According to r2SCAN molecular dynamics, the Al PKA in aluminum nitride (AlN) (space group P63mc) (wurtzite, coordinated by 4 N, 192-atom supercell at 0 K, recoil direction about 3° from [0001] and 3° from the direction to a bonded neighbor, impact parameter 0.1 Å with the N atom 1.9 Å ahead, single trajectory at a recoil energy of 106 eV) has a potential energy relative to the perfect crystal at 3.28 fs of 26.12 eV, a potential energy relative to the perfect crystal at 5.07 fs of 38.03 eV, a potential energy relative to the perfect crystal at 7.03 fs of 17.78 eV, a potential energy relative to the perfect crystal at 10.82 fs of 54.25 eV, a potential energy relative to the perfect crystal at 16.02 fs of 40.00 eV and a potential energy relative to the perfect crystal at 23.92 fs of 44.34 eV.